## the gas-phase silylation RuCl4 + Si2Cl6 → Ru(SiCl3)Cl3 + SiCl4
ωB97X-D3(BJ) results
remark: a ground state's spin is unsure
Ru–Cl bond distance (reacting bond, first reactant): 2.16 Å
Mayer bond order (MBO) of the reactive Ru–Cl bond in the first reactant: 1.10
Hirshfeld atomic charge on ruthenium in reactant 1: 0.51 e

## the transition state of the gas-phase protolysis RuCl4 + CH3CH(CH3)OH → Ru(CH3CH(CH3)O)Cl3 + HCl, singlet path
ωB97X-D3(BJ) results
d(Ru–Cl) of the breaking bond: 2.50 Å
Mayer bond order of the breaking Ru–Cl bond: 0.57
d(H–O) of the breaking bond: 1.26 Å
Mayer bond order of the breaking H–O bond: 0.34
d(Ru–O) of the forming bond: 1.86 Å
BO_Mayer(Ru–O) of the forming bond: 0.77